Compound  Space group  System  Method  Remark  Result
bare TiN(100) surface  -  tricarbonyl(trimethylenemethane)ruthenium adsorbed on a full inhibitor layer of 3-hexyne (bound by hexyne → C6H9* + ½ H2; 2.8 per nm²), less one molecule per cell,, 1.78 nm² cell, gas at 10 Pa  transition-state theory on r2SCAN+rVV10  not checked against measurements; its electronic state is in doubt; with estimated vibrations  log10(equilibrium coverage) of the molecularly adsorbed species at 250 °C, as a fraction of sites and with reactions neglected -7.2
gas-phase dissociative electron attachment e⁻ + AlMe2(OAc) → AlMe(OAc)⁻ + CH3  -  -  r2SCAN-D4//ωB97X-D3(BJ)  not checked against measurements  E_th (thermochemical, 0 K) 2.71 eV
bare CuO(111)  -  ligand transfer O* + Hhfac → O-H* + hfac*, which hands hfac to a top Cu atom (originally bonded to 3 O), 1.39 nm² cell  r2SCAN+rVV10  r2SCAN+rVV10 distorts this crystal's cell  length of the newly formed O-Cu bond in the product 2.19 Å; length of the newly formed H-O bond in the product 0.97 Å
GaN  P63mc  Te on N's site at the inversion domain boundary of the type IDB* on (10-10), charge +1  r²SCAN  -  Bader charge of Te at the site nearest the fault plane -0.71 e; shortest interatomic distance from Te at the site adjacent to the fault plane (closest site) 2.404 Å; Q_Bader(Te), far from the fault -0.68 e; shortest interatomic distance to Te at a site far from the fault 2.42 Å
gas-phase dissociative electron attachment e⁻ + iPrNH2 → CH3CHNH2⁻ + CH3  -  parent molecule: isopropylamine  CCSD(T)//ωB97X-D3(BJ)  not checked against measurements  E_th (thermochemical, 0 K) 3.93 eV
gas-phase electron-impact dissociative ionization BFCl2 + e⁻ → Cl⁺ + BFCl + 2e⁻  -  -  B2GP-PLYP-D3(BJ)//ωB97X-D3(BJ)  not checked against measurements  E_th (thermochemical, 0 K) 17.97 eV
SiF2 on Ru(0001) precovered with 0.25 ML O in hcp sites, (2×2) cell  -  coverage 0.99 per nm², intact  vdW-DF2  a bond of the surface opens  shortest interfacial Si-Ru bond, adsorbate Si to substrate Ru 2.44 Å
Al(N(CH3)2)2(acac) adsorbed on Al-terminated RuAl(100)  -  acac: acetylacetonate  detailed balance with unit sticking on r2SCAN+rVV10//rev-vdW-DF2  the same calculation in rev-vdW-DF2 missed its lab check on binding energies  common logarithm of the desorption rate coefficient k_des in s⁻¹ at 200 °C -14.5; common logarithm of the desorption rate coefficient k_des in s⁻¹ at 300 °C -8.2; common logarithm of the desorption rate coefficient k_des in s⁻¹ at 400 °C -3.8
wurtzite AlN with In on 25% of the cation sites  -  stress-free, one quasi-random Al36In12N48 cell, single domain  r2SCAN+rVV10  not checked against measurements  piezoelectric modulus e33 1.36 C/m2; piezoelectric modulus e31 -0.60 C/m2; piezoelectric modulus e15 -0.37 C/m2; e31,f -1.02 C/m2
elementary step cyclo[CCH(O)CH2CH2CCHCH2CH]* + O* -> cyclo[CCH(O)CH2CH2CCHCHCH]* + OH* on the Rh(211) surface  -  -  harmonic transition-state theory on r2SCAN+rVV10//rev-vdW-DF2  the same calculation in rev-vdW-DF2 missed its lab check on barriers; the slab's lower magnetic state isn't used  log₁₀(k_1/s⁻¹), forward step, per site with θ = 1 for each adsorbed reactant, T = 200 °C -1.5; log₁₀(k_1/s⁻¹), forward step, per site with θ = 1 for each adsorbed reactant, T = 300 °C 1.0; log₁₀(k_1/s⁻¹), forward step, per site with θ = 1 for each adsorbed reactant, T = 400 °C 2.8; log10 of the site-normalized backward rate constant in s⁻¹ at unit coverages, 300 °C -7.1
O-deficient site (V_O) with added S close to the a-Al2O3/a-In3GaZn2O8 interface  -  0.4 Å into the amorphous Al2O3 from interface 1  HSE  one site in one model  net spin moment of the cell at charge +3 1 μ_B; closest-neighbor bond length of the S atom, to O, charge state +3 1.59 Å; IAO partial charge on S (charge state +3) 0.54 e; highest Hirshfeld atomic spin density, on S, q = +3 0.56 μ_B
MeSH adsorbed on amorphous Al2O3 with 7.2 OH per nm²  -  coverage 0.90 per nm², intact  RPBE-D3//r2SCAN+rVV10  not checked against measurements; one small patch, and a learned potential made the glass; the surface is metastable, as it has a lower form  E_slab+ads − E_slab − E_ads,free -0.77 eV
wet chemical oxidation of the Si-Ge bond in SiGe (cluster model SiHF2-GeH3) by aqueous H2O2  -  3 further explicit waters, etchant at 1 mol/L, multistep oxidation  PBE0-D3(BJ)/SMD//B3LYP-D4  this method missed its lab check; ωB97M-V's barriers for Ge and SiGe are far above those from measured etch rates  Δ‡G at 25 °C (greatest increase from the reactants or any preceding local minimum) 47.5 kJ/mol; common logarithm of the transition-state theory (TST) rate per bond per second in 1 molar etchant at 25 °C 4.5
gas-phase dissociation SnH(OMe)2 → Sn(OMe)2 + H  -  -  B2GP-PLYP-D3(BJ)//ωB97X-D3(BJ)  not checked against measurements  bond dissociation energy at 0 K 0.76 eV
Al3Sc  Pm-3m  Nb_Sc at the (111) CTB, a mirror twin  r2SCAN (VASP)  -  relaxation volume at a bulk-like site far from the fault plane -7.0 Å³
AlTi  P4/mmm  H_{i} migration  RPBE on rescaled r2SCAN geometries  not checked against measurements; run without spin, though r2SCAN would give the crystal moments  migration energy for three-dimensional diffusion excluding zero-point energy 0.76 eV; ZPE-corrected 3D migration barrier (ZPE from r2SCAN) 0.77 eV